CaVF7 in P21/m / PBE+U / volume: 12.9 Å³ per atom